CrO₂ (chromium dioxide) (Pnma), (101) surface plane, outermost layer O, subsurface O and CrO
functional: r2SCAN meta-GGA
outward displacement of the outermost O atoms relative to the slab centre: -0.03 Å

monoclinic zirconia, complex formed by a Sr-on-Zr substitution and a La-on-Zr substitution (Sr_Zr–La_Zr)
functional: HSE06 hybrid DFT
association energy for EF = Ev + Eg/2 (energy released on pairing): -0.18 eV
association energy for n-type limit, EF = Ec (energy released on pairing): -0.18 eV

monoclinic hafnium oxide (P2₁/c), complex formed by a Sc-on-Hf substitution and a Ca-on-Hf substitution (Sc_Hf–Ca_Hf)
functional: r2SCAN meta-GGA
remark: the host may rearrange around Ca_Hf–Sc_Hf(-1)
metastable transition level ε(−/2−) measured from the VBM: 0.94 eV

Ag2O3 (Fdd2), O vacancy, site 16b at 0.02 0.33 0.12, in equilibrium with the phases into which the crystal would decompose
functional: r2SCAN with HSE06 band edges
remark: further charges may be stable
E_f(q = +2, EF = E_VBM): -1.37 eV
E_f(q = +1, EF = E_VBM): -0.47 eV

Sr₆RhAu (C2/m)
functional: r2SCAN+rVV10
cell volume per atom: 42.8 Å³ per atom

zinc blende gallium phosphide, Cl diffusing interstitially, q = +1
functional: r2SCAN meta-GGA
remark: not checked against measurements
3D migration barrier: 1.14 eV

Rb₂Mg₅As₄ (Cmcm), H at an interstitial site (Hᵢ)
functional: DD-RSH-CAM
transition level ε(+/−) measured from the VBM: 1.39 eV
transition level ε(+/−) measured down from the CBM: 1.03 eV

α-alumina, complex formed by a Zr-on-Al substitution and a Ca-on-Al substitution (Zr_Al–Ca_Al)
functional: r2SCAN meta-GGA
transition level ε(2+/+) measured from the VBM: -0.30 eV
transition level ε(+/0) measured from the VBM: 0.09 eV
transition level ε(0/−) measured from the VBM: 5.81 eV
transition level ε(−/2−) measured from the VBM: 6.99 eV